Computed values

Hf$_2$TiVO$_8$ in Cm, -2% (100) biaxial strain by GGA-PBEsol → magnetic moment 0.08 μB/atom
CaCu5-type LaCo5 in P6/mmm by r²SCAN → magnetic moment 1.32 μB/atom [measured: saturation moment per atom = 1.18 μB (CaCu5 type, 4.2 K)]
FeZnTe$_2$ in P$\bar{4}$m2 by rev-vdW-DF2 → magnetic moment 0.00 μB/atom
Mn$_2$HgCd in Fm$\bar{3}$m by LDA (VWN) → magnetic moment 0.00 μB/atom